Simulation summary

r2SCAN + SOC predicts that CaSr₂AsN (space group P4/mmm, tetragonal) has a VB spin splitting of 0.00 meV, a valence-band spin-splitting constant of 0.00 eV Å, a spin-orbit-induced spin splitting in the conduction band of 0.00 meV and a CB spin-splitting coefficient α of 0.00 eV Å.
DFT-r2SCAN gives francium thorium fluoride (Fr₂ThF₆) (space group Immm, orthorhombic) a ΔE_hull of 15 meV atom⁻¹, a D_calc of 6.42 g cm⁻³ and a SOC-corrected formation energy of -3.802 eV atom⁻¹.
DFT-r2SCAN predicts that intermetallic LaAgZn₂ (space group Fm3̄m, cubic) has a La 5d PDOS per atom integrated over occupied states of 3.4, an occupied La 5d band center relative to the Fermi level of -1.89 eV, a La 4f PDOS per atom integrated over occupied states of 0.2, an occupied La 4f band center relative to the Fermi level of -1.56 eV, an Ag 4d PDOS per atom integrated over occupied states of 9.8 and an occupied Ag 4d band center relative to the Fermi level of -4.62 eV.
DFT-HSE06 gives TaVO4 (space group P2/c) a calculated smallest direct gap of 3.06 eV and a calculated E_gap with SO coupling of 3.02 eV.